| Formula | Symmetry | Case | Functional | Remark | Formation energy [eV] |
|---|---|---|---|---|---|
| trigonal La$_{2}$Au$_{3}$Zn$_{6}$ | P31m | neutral vacancy on the Zn sublattice (8-fold site), 33-atom cell, from the pure elements | r2SCAN | - | 0.88 |
| tetragonal CaRuCoSi$_{2}$ | I-4m2 | neutral Co self-interstitial, 25-atom cell, from the pure elements | r2SCAN-L | doubtful: it includes the strain energy of another functional's geometry | 1.87 |
| Hf3MnN | Cmcm | neutral Mn vacancy, 30-atom cell, from the pure elements | r2SCAN | doubtful: a missing or small moment may come from starting with too little spin, or none | 0.86 |
| monoclinic SrZnB$_{2}$O$_{5}$ | C2 | neutral vacancy on the O sublattice (site 3 of 3), 27-atom cell, from the pure elements | LDA | doubtful: it includes the strain energy of another functional's geometry | 5.69 |
| TaMnIrRh | I-4m2 | neutral Mn-on-Rh antisite, 32-atom cell, from the pure elements | SevenNet-l3i5 (machine-learned potential) | - | 1.26 |
| BaIr2O6 | P-31m | neutral Ir vacancy, 27-atom cell, from the pure elements | HSE06 | doubtful: it includes the strain energy of another functional's geometry | 5.75 |
| rhombohedral ScGa$_{3}$Al$_{2}$N$_{6}$ | R3 | neutral vacancy on the Al sublattice (site 1 of 2), 48-atom cell, from the pure elements | SCAN+rVV10 | doubtful: it includes the strain energy of another functional's geometry | 9.42 |
| trigonal LaPtSn | P31m | neutral vacancy on the Sn sublattice, 27-atom cell, from the pure elements | r2SCAN | - | 1.88 |
| orthorhombic Zr$_{5}$Ge$_{2}$Sb | Fmmm | neutral antisite Zr on the Ge sublattice, 32-atom cell, from the pure elements | PET-MAD-S 1.6 (machine-learned potential) | - | 3.29 |
| monoclinic Na$_{2}$AcBiSe$_{4}$ | P2/m | neutral O in an interstitial position, 32-atom cell, from the pure elements | r2SCAN+D3(BJ)-ATM | - | -0.97 |
| B2 WMo | Pm-3m | neutral Mo-on-W antisite, 32-atom cell, Mo-rich | r2SCAN-L | doubtful: it includes the strain energy of another functional's geometry | 0.01 |
| Pb6SSe4Te | P1 | neutral Li interstitial, 36-atom cell, from the pure elements | PBEsol | doubtful | -0.73 |
| trigonal BaIrPdO$_{6}$ | P312 | neutral H in an interstitial position, 27-atom cell, from the pure elements | r2SCAN | - | -1.12 |
| monoclinic ordered Hg$_{0.125}$Zn$_{0.875}$S | Cm | neutral Cu in an interstitial position, 32-atom cell, from the pure elements | PBEsol+D3 | doubtful: it includes the strain energy of another functional's geometry | 2.14 |
| triclinic ScAgH$_{4}$Cr$_{2}$O$_{10}$ | P-1 | neutral H self-interstitial, 36-atom cell, from the pure elements | PBEsol | - | -0.35 |
| orthorhombic Ir$_{6}$CoGa$_{5}$ | Immm | neutral vacancy on the Ga sublattice (site 2 of 3), 24-atom cell, from the pure elements | HSE06 | doubtful: it includes the strain energy of another functional's geometry | 2.27 |
| Mn3Pt5 | P2/m | neutral H interstitial, 32-atom cell, Mn-rich | MACE-MPA-0 (machine-learned potential) | - | 0.34 |
| orthorhombic Cs$_{2}$AgAs | Cmcm | neutral Cu in an interstitial position, 32-atom cell, from the pure elements | HSE06 | doubtful: it includes the strain energy of another functional's geometry | 1.98 |
| BiInNa$_2$I$_6$ | R3, no. 146 | neutral antisite In on the Na sublattice ($\mathrm{In_{Na}}$) (site 1 of 2), 40-atom cell, μ$_i$ = μ$_i$(pure element) | optB88-vdW | doubtful: it includes the strain energy of another functional's geometry | 1.86 |
| tetragonal MgFeRh$_{4}$Al$_{2}$ | P4/mmm | neutral vacancy on the Fe sublattice, 32-atom cell, from the pure elements | optB88-vdW | doubtful: it includes the strain energy of another functional's geometry | 1.46 |
| rhombohedral MgCd$_{5}$ZnTe$_{7}$ | R3m | neutral vacancy on the Te sublattice (site 6 of 7), 42-atom cell, from the pure elements | PET-MAD-S 1.6 (machine-learned potential) | - | 2.82 |
| K3Pt2O4 | Cmcm | neutral Pt vacancy (site 1 of 2), 36-atom cell, from the pure elements | BEEF-vdW | doubtful: it includes the strain energy of another functional's geometry | 1.79 |
| tetragonal ordered Ga$_{0.8}$Al$_{0.2}$As | I-4m2 | neutral vacancy on the As sublattice (site 1 of 3), 50-atom cell, from the pure elements | PBEsol | doubtful | 3.52 |
| monoclinic Sb$_{3}$O$_{4}$Cl | P2/c | neutral H in an interstitial position, 32-atom cell, from the pure elements | PBEsol | doubtful: this method may have relaxed the cell to another structure than the given one | 1.29 |
| Sn2Si5CGe6 | P1 | neutral Ge vacancy (site 2 of 6), 28-atom cell, from the pure elements | MACE-MPA-0 (machine-learned potential) | - | 0.96 |
| HfZrCS | R3m | neutral Zr-on-Hf antisite, 28-atom cell, from the pure elements | PBEsol | - | -0.05 |
| trigonal ZrNb$_{2}$MoN$_{4}$ | P3m1 | neutral N self-interstitial, 32-atom cell, from the pure elements | r2SCAN+SOC | doubtful: it includes the strain energy of another functional's geometry | 3.39 |
| trigonal ordered Sc$_{0.125}$In$_{0.125}$Al$_{0.75}$N | P3m1 | neutral antisite Sc on the In sublattice, 64-atom cell, from the pure elements | SevenNet-l3i5 (machine-learned potential) | - | -4.01 |
| Au13Cu3 | Amm2 | neutral Cu-on-Au antisite (site 1 of 7), 32-atom cell, Au-rich | PBEsol | - | -0.11 |
| Zr2NbAu | P4/mmm | neutral Nb vacancy, 32-atom cell, from the pure elements | r2SCAN | - | 1.69 |
| rhombohedral BaMg$_{2}$As$_{2}$O$_{8}$ | R-3 | neutral Xe in an interstitial position, 52-atom cell, from the pure elements | HSE06 | doubtful: it includes the strain energy of another functional's geometry | 6.16 |
| trigonal SrPb$_{2}$Te$_{3}$ | P-3m1 | neutral vacancy on the Te sublattice (next to 3 Pb and 3 Sr), 24-atom cell, from the pure elements | r2SCAN | - | 3.21 |